Calculated properties

## bare α-Al2O3(0001), surface O atom (bonded to 3 Al, and to W of the adsorbate; 0.1 Å above the adsorbate-free surface's top heavy atom) beside intact adsorbed W(NtBu)2(NMe2)2, coverage 0.73 per nm²
r2SCAN+rVV10 results
shortest O-Al bond distance: 1.78 Å
longest O–Al bond: 2.13 Å
surface–adsorbate O–W bond length: 2.40 Å

## cubic wolfram in Im-3m, cubic, freestanding 1.28-nm-diameter nanowire oriented along the [110] direction, 36-atom repeat unit
RPBE on rescaled r2SCAN geometries results
remark: not checked against measurements
energy per atom relative to the bulk crystal at 0 K: 1.097 eV per atom
effective surface energy γ_eff at 0 K (excess energy per nominal area): 3.46 J/m²

## aqueous cleavage of the Si-O bond of Si(OH)-O at a corner of the cage Si4O6, whose other corners bear H (a cluster model of SiO2) by acid hydrolysis with H3O⁺, associative pathway, 3 additional explicit waters, etchant concentration 1 mol/L
r2SCAN-D4/SMD//B3LYP-D4 results
remark: this method missed its lab check; probably too high, as the hydronium must stay beside the bond
G(reactant complex) − G(separated reactants) at 25 °C: 28.3 kJ/mol
free energy of the Si–O bond-forming transition state TS1 relative to the isolated reactants at 25 °C: 66.5 kJ/mol
relative Gibbs energy of the intermediate adduct (25 °C, separated reactants taken as zero): 54.0 kJ/mol
G(TS2) − ΣG(isolated reactants) for Si–O bond breaking with 2 H transfers at 25 °C: 60.9 kJ/mol
ΔG of the product complex vs. separated reactants (25 °C): -32.7 kJ/mol

## amorphous In2O3, In atom (bonded to 5 O at 2.08 to 2.26 Å), non-defective cell, melt-quench realization 2
r2SCAN meta-GGA results
remark: such values missed their lab check, which had only other elements; a learned potential made the glass
¹¹⁵In nuclear quadrupole coupling constant (C_Q): -122 MHz
electric field gradient asymmetry parameter: 0.63

## alpha-gallium mononitride, Zr incorporated on the Ga sublattice, q = +1, defect density 1×10²⁰ cm⁻³, without phonon-carrier scattering, orientational average
PBEsol (partly with r2SCAN force constants) + T-matrix and Boltzmann transport results
remark: the same calculation in r2SCAN missed its lab check on dopants that give free carriers; the defect's scattering is probably a little low; from a small supercell, whose images affect the defect strongly
κ_L (300 K, defect IFC perturbation only): 156 W/mK

## free-standing TiO2 in the rutile structure (P42/mnm, (110) slab, thickness = 4 cation layers), uncapped, biaxial strain: -2%
r2SCAN+rVV10 results
remark: not checked against measurements
out-of-plane distance between metal-ion layers 1 and 2, numbered from each free surface and averaged over the two: 3.275 Å
out-of-plane distance between metal-ion layers 2 and 3, numbered from each free surface and averaged over the two: 3.421 Å

## H-terminated Si(110), reaction GeH3(g) + H* → GeH4(g) (abstraction by a radical) at a surface Si atom, lateral cell area of 1.25 nm²
RPBE//r2SCAN+rVV10 results
remark: r2SCAN+rVV10 missed its lab check on barriers; no saddle was found
max(E_j − E_i) over all states i and later states j of the reaction path, including the desorbed state: 0.09 eV

## N-substituted 2H-MoSe2 (P63/mmc, 2.08% of Se replaced, N_N = 6.7×10²⁰ cm⁻³), non-SOC calculation, bulk layered phase, ordered array of charge-neutral dopants, undoped lattice constants from r2SCAN+rVV10
TASK on r2SCAN+rVV10 geometries results
remark: not checked against measurements; its carriers are neither clearly free nor bound
change in CBM energy due to doping, with the host atom cores as reference: 0.059 eV
Bloch character retained by the conduction band edge: 91 %
fraction of the conduction band edge state on nitrogen: 0.2 %
exchange splitting of the conduction band minimum (minority minus majority spin): 0.013 eV

## P42/nmc-phase ZrO2 with 3.12% Si cation substitution and uncompensated vacancies on 3.12% of the O sites, stress-free, Zr31SiO62 SQS supercell, one configuration
HSE06 on r2SCAN+rVV10 geometries results
remark: not checked against measurements
HOMO offset relative to the polar orthorhombic Pca2_1 phase, with levels aligned at the anions: -0.25 eV
CBO with respect to the polar Pca21 phase, aligned at the anions: -0.03 eV

## near-interface Si_Ga plus H in an a-Al2O3/a-InGa3Zn2O8 stack, a-InGa3Zn2O8 side of interface 1, d = 2.0 Å
TASK results
remark: one site in one model; the glass itself may hold the carrier; the passivant doesn't stay bonded at the defect; includes a wider rearrangement of the stack; its depth differs with its charge; the same calculation in HSE06 missed its lab check
E_t − E_v (+2/0), a-InGa3Zn2O8: 2.14 eV

## otherwise H-covered Si(001)-2×1 with rebonded SB steps, reaction BH3(g) → BH2* + H* (dissociative adsorption; BH2 goes to the Ge atom and H to the Si atom) at two neighbouring rebonded atoms at a step's foot (bare Si and bare Ge), 4.73 nm² cell
RPBE//r2SCAN+rVV10 results
remark: not checked against measurements
E(product) − E(separated reactants): -1.75 eV

## the gas-phase dissociation Mo(CF3)F5⁺ (rearranged) → MoF5⁺ + CF3
ωB97M-V//ωB97X-D3(BJ) results
remark: not checked against measurements
dissociation energy at 0 K: 2.91 eV

## non-polar orthorhombic (Pbcn) HfO2 with Al on 6.25% of the cation sites and Nb on 6.25% of the cation sites, stress-free, one quasi-random Hf28Al2Nb2O64 cell
DFT-LDA results
remark: not checked against measurements
calculated E_g (counting any defect levels): 3.6 eV

## wurtzite GaN with 12.5% Li and 12.5% Nb on the cation sublattice, zero external stress, single Ga36Li6Nb6N48 SQS cell, concerted ferroelectric switching via layered hexagonal geometry
r2SCAN meta-GGA results
remark: the same calculation in r2SCAN+rVV10 missed its lab check; real films switch at far lower fields
E_c,int from the path's maximum slope, forward direction: 21.7 MV/cm
homogeneous-switching coercive field from the path's steepest slope, backward: 20.6 MV/cm

## an isolated pair of neutral Mo and Ba atoms, lowest electronic state found, relative to the separate atoms
scalar-relativistic PBE0 results
remark: not checked against measurements
interaction energy ΔE_int at 0.8 Å: 649.1 eV
interaction energy ΔE_int at 0.9 Å: 413.4 eV
interaction energy ΔE_int at 1 Å: 269.9 eV
interaction energy ΔE_int at 1.1 Å: 176.3 eV
interaction energy ΔE_int at 1.2 Å: 116.7 eV
interaction energy ΔE_int at 1.3 Å: 76.70 eV

## bare amorphous InGaZnO4, S atom (bonded to 2 H, and to Ga of the surface; donating an H bond to O) of intact adsorbed H2S, coverage 0.86 per nm²
HSE06 ΔSCF on r2SCAN+rVV10 geometries results
remark: its lab check passed, but had no case like this; one small patch, and a learned potential made the glass; at best metastable, as a reacted form is lower
S 2p3/2 binding energy (referenced to the vacuum level of the adsorbate-free surface, calibrated to one measured line): 169.69 eV

## hydroxylated monoclinic ZrO2(-111), with 4.5 bridging OH per nm², reaction [C4H10O3P]H* + Ru(EtCp)2 → [C4H10O3P]Ru(EtCp)* + EtCpH (Ru(EtCp)2 = bis(ethylcyclopentadienyl)ruthenium) at a full inhibitor layer of butylphosphonic acid (bound by BuPO3H2 + OH* → PC4H10O3* + H2O; 4.5 per nm²), less one molecule per cell,, 1.33 nm² cell, gas at 10 Pa
transition-state theory on ωB97M-V//r2SCAN+rVV10 results
remark: not checked against measurements; from a constrained structure, not a true saddle; the reference layer relaxed to a lower form; with estimated vibrations
Arrhenius activation energy of the reaction from the adsorbed state at 250 °C: 3.30 eV
log10[k(250 °C)/s⁻¹] for the adsorbed precursor state reacting: -19.3
log10 of the rate constant of the reverse reaction in s⁻¹ at 250 °C: 1.4
base-10 logarithm of the reactive sticking coefficient, 250 °C: -27.8

## amorphous Ga2O3, Ga atom (bonded to 4 O and 1 H; to 5 O without the defect; 1.86 Å from the defect) at an O vacancy holding one H (charge -1; as H on metal; the missing O was bonded to 4 Ga; nearest metals Ga at 1.9 Å, Ga at 2.1 Å, Ga at 2.2 Å, Ga at 2.3 Å and Ga at 3.2 Å)
LAK on r2SCAN geometries results
remark: such values missed their lab check; a learned potential made the glass; metals trap two of the electrons, and in HSE06 such forms are almost never as stable as charge +1; the sign means little, as η is near 1
⁷¹Ga C_Q: 7.8 MHz

## MoO2Br2* → MoO2Br* + Br* on Mo(110) precovered with 23.2 B/nm², lateral cell area: 1.12 nm²
harmonic transition-state theory on r2SCAN+rVV10//rev-vdW-DF2 results
remark: the same calculation in rev-vdW-DF2 missed its lab check on clean surfaces' barriers; may be too fast, as any rise to the separated fragments isn't counted
log10(k_1/s⁻¹), forward step, T = 200 °C: 9.4
log10(k_1/s⁻¹), forward step, T = 300 °C: 9.9
log10(k_1/s⁻¹), forward step, T = 400 °C: 10.3
log10 of the reaction probability per incident gas molecule at 300 °C: -2.2

## cubic trimolybdenum silicide in Pm-3n, cubic, O bound to the Mo vacancy, O adjacent to 1 Si and 2 Mo
PBEsol on rescaled r2SCAN geometries results
remark: not checked against measurements
binding energy E_b between the vacancy and the O interstitial (zero-point vibrations omitted, positive if binding is favourable): 2.13 eV
vacancy trap binding energy for the oxygen interstitial (attraction positive, r2SCAN ZPVE included): 2.16 eV

## orthorhombic titanium disilicide in Fddd, orthorhombic, C54-type structure, setting with b < a < c, [011] tensile loading, remaining stresses relaxed to zero
r2SCAN meta-GGA results
lowest phonon frequency at 10% tensile strain (small-supercell wavevectors, translational modes excluded, negative if imaginary): 3.26 THz

## Si dangling bond (back-bonded to two Ge and one Si) near the HfO2/SiO2/Si0.75Ge0.25(001) interface with Si0.75Ge0.25 strained to Si, 0.6 Å into the Si0.75Ge0.25 from interface 4, the lower (001) face of Si0.75Ge0.25 against SiO2, total charge 0, reaction: Si• + H2O → Si-OH + H
r2SCAN+rVV10 results
remark: one path at one site in one model; the released atom ends up bonded, not free; may include a change elsewhere in the stack; not checked against measurements
E_a,fwd: 1.12 eV
reverse energy barrier: 1.21 eV
E_FS − E_IS: -0.09 eV

## gas-phase ion-pair formation e⁻ + BCl3(SMe2) → BCl2(SMe2)⁺ + Cl⁻ + e⁻
B2GP-PLYP-D3(BJ)//ωB97X-D3(BJ) results
remark: not checked against measurements
0 K thermochemical threshold energy: 6.69 eV

## phosphosilicate glass (PSG) with P:Si = 1:8 (Si32P4O74 model), reaction Si-O + H2O → Si-OH + H-O of one molecule with one Si-O bond, one representative site, d(Si–O) = 1.62 Å, ∠Si–O–Si = 148°, attacked Si bound to 4 O, leaving O to 2 Si
PBE0-D3(BJ) on r2SCAN+rVV10 geometries results
remark: barely checked against measurements; the glass is a bond-switching model; probably about 0.2 eV too low, to judge by coupled cluster on molecules
transition-state energy relative to the gas-phase molecule and pristine glass: 1.58 eV
activation energy relative to the molecule's lowest-energy state next to the bond: 1.70 eV

## 4-atom Cu cluster adsorbed on H-passivated Ge(100)-2×1, one H bonded to every dimer atom, most favorable adsorption geometry found, cluster unreacted with the surface
rev-vdW-DF2 results
remark: the same calculation in r2SCAN+rVV10 missed its lab check; may include a change of the surface itself; rests on an intact structure that is metastable against reacting with the surface; the flat form isn't level
E_form per atom (vs. bulk metal): 1.26 eV
per-atom atomisation energy of the adsorbed cluster into gas-phase atoms, leaving the clean slab: 2.34 eV
fragmentation energy into adsorbed clusters of 2 and 2 atoms: 0.91 eV

## Al in Fm-3m, cleavage through a sheet of interstitial H in the (111) plane, 3.63 H per nm² or 1 per 4 primitive cells of the plane, neutral cell, cut between atomic planes 2.30 Å apart
r2SCAN meta-GGA results
cohesive stress at a rigid separation of 0.25 Å: 9.66 GPa
cohesive stress at a rigid separation of 0.45 Å: 11.2 GPa
cohesive stress at a rigid separation of 0.65 Å: 10.2 GPa
cohesive stress at a rigid separation of 0.9 Å: 8.12 GPa
cohesive stress at a rigid separation of 1.4 Å: 4.90 GPa
cohesive stress at a rigid separation of 2.2 Å: 2.21 GPa

## 2H-tungsten(IV) selenide, vacancy-H pair (V_{W}–H_{i}), 2H polytype, at the measured lattice, charge -1, C2v symmetry, local vibrational mode: the highest of 3, an asymmetric W-H-W stretch
r2SCAN meta-GGA results
remark: the ground state's spin is unsure; may depend on the cell's size and k-points; rough, as the stretch pulls hard on its neighbours
harmonic frequency shift on replacing the defect's hydrogen with deuterium: -373.9 cm-1
harmonic H/D frequency ratio with the defect's H replaced by D: 1.411

## freestanding (211)-oriented antipolar Pbca HfO2 thin film with a thickness of 5 cation layers, -1.5% biaxially strained bare slab, indexed to a 10.0 × 5.2 × 5.0 Å cell
one-shot HSE06 on r2SCAN+rVV10 orbitals and geometries results
remark: not checked against measurements; the k-mesh can miss a band edge
electron affinity E_vac − E_C (bulk E_C, avg. of both faces): 2.38 eV

## wurtzite AlN with Gd on 33.3% of the cation sites, (0001) film at -1% biaxial strain, one quasi-random Al32Gd16N48 cell, single domain
DFT (PBEsol) results
remark: not checked against measurements
piezoelectric tensor component e33: 1.68 C/m²
piezoelectric tensor component e31: -0.81 C/m²
piezoelectric tensor component e15: -0.54 C/m²
piezoelectric modulus e31,f of a laterally clamped film: -1.68 C/m²

## In-Ga-Zn oxide (amorphous, 1:1:4 metal atomic ratio), O atom (bonded to 2 In and 2 Zn; 2.78 Å from the defect) at an O vacancy holding one H (charge +1; as H on metal; the missing O was bonded to 1 In and 3 Zn; nearest metals Zn at 1.9 Å, Zn at 1.9 Å, Zn at 1.9 Å, In at 2.4 Å and Zn at 3.4 Å)
LAK on r2SCAN geometries results
remark: such values missed their lab check; a learned potential made the glass; the sign means little, as η is near 1
¹⁷O quadrupolar coupling constant C_Q: -2.09 MHz

## hydrogenation of the surface acac ligand to Hacac* by H2O*, leaving OH*, on Ru(0001), Hacac: acetylacetone (enol), acac: acetylacetonate
rev-vdW-DF2 results
O–H distance in the transition state, breaking bond: 1.17 Å
O–H distance in the transition state, forming bond: 1.26 Å
ν_imag of the transition state (magnitude, slab frozen): 477 cm-1
q_Bader(ads) at the TS: -1.04 e
E_ZPE(TS) − E_ZPE(IS): -0.10 eV

## gas-phase reaction CH3CH2OH → CH2OH + CH3
ωB97M(2)//PBE0-D3(BJ) results
remark: not checked against measurements
molar reaction enthalpy at 298 K: 368.2 kJ/mol